Computed values

* MnPdTe2 (P-3m1), (10-10) surface, 10.7 Å film: CHGNet 0.3.0 (machine-learned potential) specific surface energy 0.13 J/m²
* W$_2$Si$_3$Ge(010) slab (Amm2), 6.9 Å thick layer: DFT (PBEsol) specific surface energy 2.35 J/m²
* Zr2CN (R-3m), (11-20) surface, 8.2 Å film: DFT (PBE) (remark: doubtful: it includes the strain energy of another functional's geometry) specific surface energy 2.97 J/m²
* TiSi2-type TiGe$_2$(100) slab, 6.2 Å thick layer: DFT-LDA (remark: doubtful: it includes the strain energy of another functional's geometry) specific surface energy 1.92 J/m²
* MnP-type CrP(001) slab (Pnma), 11.9 Å thick layer: DFT (PBEsol) (remark: doubtful: it includes the strain energy of another functional's geometry) specific surface energy 2.63 J/m²
* B1 MgTe(001) slab, 17.9 Å thick layer: PET-OMat-S (machine-learned potential) specific surface energy 0.24 J/m²
* CaSb$_2$(100) slab (Cmcm), 11.4 Å thick layer: SevenNet-l3i5 (machine-learned potential) specific surface energy 0.45 J/m²
* beta-ThCl$_4$(110) slab, 17.9 Å thick layer: r²SCAN+D3(BJ)-ATM specific surface energy 0.39 J/m²
* Y4InN5 (Immm), (010) surface, 9.7 Å film: PET-OMat-S (machine-learned potential) specific surface energy 0.89 J/m²
* LiAg2Ga (Fm-3m), (110) surface, 6.6 Å film: DFT (PBEsol) specific surface energy 0.96 J/m²
* Zr$_2$NbN$_3$(10$\bar{1}$0) slab (P$\bar{3}$m1), 11.0 Å thick layer: PET-OMat-S (machine-learned potential) specific surface energy 2.16 J/m²
* GeSi$_5$C$_2$(11$\bar{2}$0) slab (R3m), 8.2 Å thick layer: PBE+D3(BJ) (remark: doubtful: it includes the strain energy of another functional's geometry) specific surface energy 0.96 J/m²
* Zn$_2$CdO$_3$(100) slab (Cmc2$_1$), 15.4 Å thick layer: BLYP+D3(BJ) (remark: doubtful: it includes the strain energy of another functional's geometry) specific surface energy 1.50 J/m²
* Sm-type Li(11$\bar{2}$0) slab, 4.6 Å thick layer: MEAM (force field) specific surface energy 0.40 J/m²
* B1 PbTe(001) slab, 16.1 Å thick layer: DFT (PBEsol) specific surface energy 0.24 J/m²
* Mg3ZnO4 (P4/mmm), (110) surface, 10.6 Å film: rigid-ion Morse (force field) specific surface energy 1.08 J/m²
* NaBi (P4/mmm), (110) surface, 9.6 Å film: DFT (PBEsol) (remark: doubtful) specific surface energy 0.32 J/m²
* SrCaSi(010) slab (Pnma), 9.8 Å thick layer: PBE+D4 (remark: doubtful: it includes the strain energy of another functional's geometry) specific surface energy 0.77 J/m²
* Au3CuSn4 (C2/m), (100) surface, 5.4 Å film: PW91 (remark: doubtful: it includes the strain energy of another functional's geometry) specific surface energy 0.93 J/m²
* MgZnO$_2$(11$\bar{2}$0) slab (R$\bar{3}$m), 9.1 Å thick layer: PET-OMat-S (machine-learned potential) specific surface energy 1.69 J/m²
* BaCO$_3$(100) slab (C2/m), 13.5 Å thick layer: DFT (PBE) (remark: doubtful: it includes the strain energy of another functional's geometry) specific surface energy 0.32 J/m²
* PdPtS$_2$(100) slab (P2/m), 9.2 Å thick layer: MACE-MPA-0 (machine-learned potential) specific surface energy 0.68 J/m²
* AgAl5 (P2/m), (001) surface, 20.8 Å film: PBE+D3(BJ) (remark: doubtful: it includes the strain energy of another functional's geometry) specific surface energy 1.26 J/m²
* Ge$_2$N$_2$O(010) slab (Cmc2$_1$), 8.8 Å thick layer: DFT (PBE) specific surface energy 1.45 J/m²